Calculated properties

## amorphous oxide of In and Ga in the atomic ratio 1:1, Ga atom (neighbours O at 1.81, 1.82 and 1.88 Å; H at 1.66 Å; nearest metal Ga at 3.01 Å; 1.66 Å from the defect) at an O vacancy holding two H (charge +2; as one H on metal and a hydroxyl; the missing O was bonded to 2 In and 1 Ga; nearest metals Ga at 1.9 Å, In at 2.3 Å, In at 2.3 Å, Ga at 3.6 Å and In at 3.7 Å)
r2SCAN results
remark: such values missed their lab check; a learned potential made the glass
⁷¹Ga quadrupolar coupling constant C_Q: -15.5 MHz
asymmetry parameter η of the electric field gradient tensor: 0.50

## the reaction C2H6* → 2 CH3* on Si-terminated ZrSi2(021) (axes c < a < b)
optB88-vdW//rev-vdW-DF2 results
remark: the same calculation in rev-vdW-DF2 missed its lab check
activation energy from the adsorbed reactant: 2.19 eV
transition-state energy referenced to the vapor-phase reactant: 1.93 eV